Calculated properties

Ru2CoNi (P3m1) / r²SCAN / density of states within about 0.2 eV of the Fermi energy 0.987 states/eV per atom / spin polarization ratio near the Fermi energy -23.38 % / maximum site-projected spin moment 1.891 μB